| formula | space group | method | mean distance from the Sb site to its 3 nearest neighbours [Å] |
|---|---|---|---|
| MnVSb2Br2 | Pm | DFT-PBEsol | 2.620 |